{"compound": "Pd6CuBi", "space_group": "P4/mmm", "method": "r2SCAN meta-GGA", "worst-axis ρ0λ [×10⁻¹⁶ Ω m²]": 20.7}
{"compound": "Ag2Sn3Te4", "space_group": "C2/m", "method": "HSE06 hybrid DFT", "calculated smallest direct band-gap energy Eg,dir [eV]": 0.70, "calculated electronic band gap Eg with SOC included [eV]": 0.32, "calculated direct band gap with SOC [eV]": 0.63}
{"compound": "GdKS₂", "space_group": "R3̄m, #166", "method": "r²SCAN+rVV10", "effective mass of electrons [mₑ]": 0.68}
{"compound": "Cu₃P₂S₈", "space_group": "P3̄m1, #164", "method": "r²SCAN+rVV10", "Cu 3d PDOS per atom integrated over occupied states": 9.5, "barycentre of the filled part of the Cu 3d band referenced to the Fermi energy [eV]": -3.01, "P 3p PDOS per atom integrated over occupied states": 2.8, "S 3p PDOS per atom integrated over occupied states": 4.5, "barycentre of the filled part of the S 3p band referenced to the Fermi energy [eV]": -3.61}
{"compound": "AgF₈K₃Rb₄", "space_group": "R3̄m, #166", "method": "r²SCAN shifted to the HSE06 gap", "direct optical absorption onset E_onset at 1 μm⁻¹ [eV]": 7.13, "calculated optical absorption onset relative to Eg [eV]": 1.80, "direct optical absorption onset E_onset at 10 μm⁻¹ [eV]": 7.62, "linear absorption coefficient (direct transitions, 589 nm) [per μm]": 0.00, "η_max of an ideal 0.5 μm thick solar cell (direct transitions only) [%]": 0.0}
{"compound": "BaCu2Sb2", "space_group": "P4/nmm", "method": "r2SCAN meta-GGA", "real part of the dielectric constant at a wavelength of 633 nm": 9.0, "absorptive part ε2 of the complex permittivity for 633 nm light": 7.2}
{"compound": "C₁₀H₁₁NTe", "space_group": "P1̄, #2", "method": "r²SCAN+rVV10", "C–H nearest-neighbor distance [Å]": 1.07, "closest C–C contact distance [Å]": 1.21, "C–N nearest-neighbor distance [Å]": 1.37, "C–Te nearest-neighbor distance [Å]": 2.04}
{"compound": "Sr3CuZn3", "space_group": "C2/m", "method": "r2SCAN meta-GGA", "mean Bader atomic volume of strontium [Å3]": 23.2, "mean Bader atomic volume of copper [Å3]": 24.1, "mean Bader atomic volume of zinc [Å3]": 32.7}